DFT results

hexagonal DyZrB4 in P6/mmm, no. 191
functional: r2SCAN
formation energy: -0.87 eV atom⁻¹

alpha-NF3 in Pnma
functional: r2SCAN+rVV10
cell volume per atom: 12.9 Å^3/atom